DFT results

trigonal Mo₂W₃Te₆Cl₆ (P31m) / r2SCAN+rVV10 / E_f -0.63 eV atom⁻¹
tetragonal manganese monoselenide (MnSe) (P4₂cm) / DFT-PBE / E_f -0.35 eV atom⁻¹ [measured: MnSe (cubic, Fm-3m): formation enthalpy = -149 kJ/mol (298 K)]
orthorhombic NiY₂Ge₂ (Immm) / DFT-PBEsol / mean atomic volume 19.3 Å^3/atom
triclinic Mn₃K₃Br₄Cl₈ (P1̄) / DFT-PBE / mean atomic volume 30.5 Å^3/atom
trigonal HfBeN₂ (P3m1) / DFT-PBE / mean atomic volume 10.5 Å^3/atom
orthorhombic CuAgBaTe₂ (Pnma) / r2SCAN+rVV10 / E_f -0.89 eV atom⁻¹
monoclinic CuMnO₅S (C2/m) / DFT-r2SCAN / site magnetic moment (max.) 3.95 Bohr magnetons / μ_0M_s 0.45 T / E(lowest non-FM order) − E(FM) 6 meV per magnetic atom
Li2EuSiS4 (I-42m) / DFT-r2SCAN (remark: the magnetic order is undecided) / net magnetization 0.88 μB per atom
tetragonal MnNiSr₂O₅ (P4/mmm) / DFT-r2SCAN / ρ 5.74 g/cc / E_coh 5.18 eV atom⁻¹
V3OF5 (Pmn21) / r2SCAN+U / E_f -2.94 eV atom⁻¹
Mn2FeCl6 (P-31m) / r2SCAN+U / current spin polarization P (maximized over direction) 0.0 % / max. AM spin splitting 0.00 eV / average AM spin splitting 0.000 eV
triclinic Fe₃OHF₅ (P1) / r2SCAN+U / E_f -2.17 eV atom⁻¹